Calculated properties

DFT-PBEsol run on IrNi5 in P-62m finished: average DOS within approximately ±0.4 eV of the Fermi level = 1.540 states/eV per atom, spin polarisation near the Fermi level = -41.26 %, max. atomic spin moment ms = 0.727 μ_B
OFR2 run on Pt7Cu5 in P4mm, Ag substituting for Cu (site 3 of 5), 5% Ag (remark: doubtful) finished: average DOS within approximately ±0.4 eV of the Fermi level = 1.046 states/eV per atom
DFT-PBEsol run on triclinic Ta3Nb2TiC6 in P1, No. 1, neutral Ta monovacancy (VTa) (site 3 of 3), 24 atoms per supercell (remark: doubtful: it relaxed to a cell whose proportions differ from the given one's by over 8%) finished: average DOS within approximately ±0.4 eV of the Fermi level = 0.283 states/eV per atom
DFT-PBEsol run on trigonal HfCoAl in P31m, No. 157, Ga substituting for Co (GaCo) (9-fold site), sublattice concentration 1/9 finished: average DOS within approximately ±0.4 eV of the Fermi level = 0.628 states/eV per atom
DFT-r2SCAN run on rhombohedral Ca4Ga2Al in R-3m, No. 166, neutral native Ga interstitial (Ga_i), 28 atoms per supercell finished: average DOS within approximately ±0.4 eV of the Fermi level = 0.542 states/eV per atom
DFT-r2SCAN run on hexagonal Mg3ZnAl3 in P6_3/m, No. 176 (remark: doubtful) finished: average DOS within approximately ±0.4 eV of the Fermi level = 0.349 states/eV per atom
r2SCAN+D3(BJ) run on AgCuAl4 in P3m1, neutral Ag-on-Al antisite (site 4 of 4), 24-atom cell finished: average DOS within approximately ±0.4 eV of the Fermi level = 0.304 states/eV per atom
DFT-PBEsol run on monoclinic Ti2TaNbSe8 in Cm, No. 8 finished: average DOS within approximately ±0.4 eV of the Fermi level = 0.440 states/eV per atom, excess enthalpy over a mechanical mixture of C2/m TiNbSe4 and C2/m TiTaSe4 = -0.443 meV/atom
DFT (LDA) run on Heusler Co2FeSi, Ru substituting for Co (RuCo), sublattice concentration 1/16 finished: average DOS within approximately ±0.4 eV of the Fermi level = 1.209 states/eV per atom, spin polarisation near the Fermi level = -61.26 %, max. atomic spin moment ms = 2.542 μ_B
DFT-PBEsol run on tetragonal Nb2PtNi in P4/mmm, No. 123 finished: average DOS within approximately ±0.4 eV of the Fermi level = 0.722 states/eV per atom
DFT-r2SCAN run on tetragonal LaIn2Sn in P4/mmm, No. 123 finished: average DOS within approximately ±0.4 eV of the Fermi level = 0.483 states/eV per atom
MS2 run on tetragonal Sc4CNO2 in I4/mmm, No. 139, Zr substituting for Sc (ZrSc) (next to 1 C, 1 N and 4 O), sublattice concentration 1/16 finished: average DOS within approximately ±0.4 eV of the Fermi level = 0.202 states/eV per atom